{"compound": "La,Ti-codoped m-HfO2 (P21/c), 12.5% La and 6.25% Ti per cation site, compensating V_O on 3.12% of O sites", "system": "zero pressure, one Hf26La4Ti2O62 SQS", "method": "GGA-PBEsol", "remark": "not checked against measurements", "one third of the trace of the optical dielectric tensor": 5.04}
{"compound": "bare ruthenium(0001)", "system": "tetrakis(dimethylamido)molybdenum adsorbed, 1.01 nm² supercell, gas pressure 10 Pa", "method": "transition-state theory on optB88-vdW//r2SCAN+rVV10", "remark": "not checked against measurements; crowded by its periodic images", "log10 of the equilibrium fractional coverage of the molecular (non-dissociated) precursor state at 250 °C, ignoring its reactions": 0.0}
{"compound": "gas-phase dissociative ionization e⁻ + GaMe(nBu) → GaMe⁺ + nBu + 2 e⁻", "method": "B2GP-PLYP-D3(BJ)//ωB97X-D3(BJ)", "remark": "not checked against measurements", "0 K thermochemical threshold energy [eV]": 9.01}
{"compound": "O⁻ + WOS⁺ ion-pair channel of gas-phase WO2S under electron impact", "method": "B2GP-PLYP-D3(BJ)//ωB97X-D3(BJ)", "remark": "not checked against measurements; spin-contaminated", "0 K thermochemical threshold energy [eV]": 13.54}
{"compound": "diarsenic triselenide", "space_group": "C2/m, no. 12", "system": "Sb_As, Wyckoff letter i, multiplicity 4, bonded to 3 Se, mean bond length 2.47 Å", "method": "DD-RSH-CAM", "remark": "this method missed its lab check", "only stable charge state q [e]": 0.00}
{"compound": "excess Li atom dissolved in methylated organosilicate (SiCOH), one –CH3 per Si", "system": "electron chemical potential at midgap", "method": "r2SCAN+rVV10 on r2SCAN geometries", "remark": "not checked against measurements; the glass is a bond-switching model", "equilibrium charge state [e]": 1}
{"compound": "reaction Ti(HN(CH3)2)(N(CH3)2)N* → Ti(N(CH3)2)N* + HN(CH3)2* on N/Ti-terminated TiN(100)", "method": "r2SCAN+rVV10//rev-vdW-DF2", "remark": "this method puts whole depositions too far uphill", "reaction energy for separately adsorbed reactants and products [eV]": 0.47}
{"compound": "α-quartz silicon(IV) oxide", "space_group": "P3221, no. 154", "system": "C_Si-B_Si complex, charge 0, C1 symmetry, local vibrational mode: the highest of 6, mainly a stretch of O-C", "method": "r²SCAN", "remark": "its lab check passed, but had no case like this", "harmonic isotopic shift Δν relative to ¹²C on ¹³C labeling of the defect's C atom [1/cm]": -44.3, "Δω_harm (¹⁶O → ¹⁸O at an O site 1.20 Å from the defect C) [1/cm]": -34.6}
{"compound": "wz-AlN with a cation-site La concentration of 8.33%", "system": "(0001) film, εxx = εyy = +3%, single SQS cell (Al44La4N48), lowest unconstrained switching pathway found, 48 f.u. switched", "method": "r²SCAN", "remark": "not checked against measurements", "polarization switching barrier [meV per formula unit]": 51.5}
{"compound": "individual Sn atom on a free-standing 1H-TaS2 membrane with a single-atom Ta vacancy", "system": "at its adsorption site", "method": "rev-vdW-DF2", "Sn Bader charge [e]": 1.00, "local magnetic moment on the Sn atom from Hirshfeld partitioning [μB]": 0.00, "N↑ − N↓ [μB]": 0, "nearest-neighbour Sn–S distance [Å]": 2.55}
{"compound": "molybdenum", "space_group": "Im-3m, no. 229", "system": "W replacing Mo at the peak of the γ-surface path for a 1/2[11-1] displacement on (112)", "method": "PBEsol on r2SCAN geometries", "remark": "not checked against measurements", "ΔE_seg (site adjacent to the fault plane, nearest position, negative = segregation favored) [eV]": 0.083, "E_seg at the most stable site near the fault, negative for binding [eV]": 0.021}
{"compound": "AlN(10-10) fully covered by NH2 on the top Al sites and H on the top N sites, one per site", "system": "reaction N-AlMe(OiPr)* + NH3 → N-Al(NH2)(OiPr)* + CH4 (co-reactant's ligand exchange; following N-H* + AlMe2(OiPr) → N-AlMe(OiPr)* + CH4; the grafted Al is bonded to one N and one NH2 of the surface), lateral cell area of 0.93 nm²", "method": "r2SCAN+rVV10", "remark": "not checked against measurements", "precursor-state adsorption energy before reaction (negative = bound) [eV]": -0.42, "energy of the separated products relative to the separated reactants [eV]": -0.34, "reaction energy ΔE, separated reactants → separated products, at the most favorable site found [eV]": -1.11, "ΔE_rxn from the separated reactants to the adsorbed products, prior to desorption [eV]": -0.58, "desorption energy of the gas-phase product [eV]": 0.24}
{"compound": "wz-AlN:Ga,Y with 8.33% Ga and 8.33% Y as percentages of all cation sites", "system": "zero pressure, one Al40Ga4Y4N48 SQS", "method": "HSE", "remark": "this method missed its lab check", "calculated Eg (counting any defect levels) [eV]": 4.70}
{"compound": "gas-phase ligand exchange MoO2(acac)2 + Si2H6 → MoH(O)2(acac) + CH3C(O)CHC(CH3)OSiH2SiH3", "system": "acac: acetylacetonate", "method": "r2SCAN-D4//ωB97X-D3(BJ)", "remark": "not checked against measurements; part of the path wasn't followed, so the barrier may be higher", "ΔH‡ (298 K, singlet path, vs. separated reactants) [kJ/mol]": 132.2}
{"compound": "an O vacancy holding two H in amorphous In-Ga-Zn oxide (In:Ga:Zn = 10:1:1)", "system": "mean over sites", "method": "r²SCAN", "remark": "a learned potential made the glass; not checked against measurements; the RPA puts such levels lower in energy", "charge-state transition level (0/2+) under the CBM [eV]": -1.16, "energy of the conduction band minimum relative to the (+2/0) transition level, after any downhill hop at each charge [eV]": -1.06}
{"compound": "Al4Ca", "space_group": "I4/mmm", "system": "Al on Ca's site paired with one Ca vacancy", "method": "r2SCAN + transition-state theory with r2SCAN vibrations", "remark": "this method missed its lab check on diffusion in compounds; a lower path may exist", "log10 of the defect diffusivity in the basal plane in cm²/s at 300 °C": -18.9}